DFT results

compound & space group & functional & volume per atom [Å3/atom] \\
\hline
Li2CaOSe & No. 123 & SevenNet-l3i5 (machine-learned potential) & 15.8 \\